DFT results

- hexagonal Ca3Au2AgIn3 [P-62m], (10-10) surface plane, 20.5 Å slab: PBEsol γ_surf 0.95 J/m2
- rhombohedral Cd5SSeTe3 [R3m], (11-20) surface plane, 8.9 Å slab: HSE06 valence band maximum below the vacuum level 6.00 eV
- CaRu4Sn6 [I-42m], Ga substituting for Sn (site 1 of 2), 1 in 18: r²SCAN unit cell dimension a 6.853 Å, c-axis length 9.857 Å, mean dopant–neighbour distance over the 4 closest atoms 2.636 Å, change in average atomic volume -0.849 %
- 4Hb-TaS2 [P63/mmc], I substituting for S (site 1 of 2), 1 in 24: LDA (remark: doubtful: it includes the strain energy of another functional's geometry) energy of substitution 0.85 eV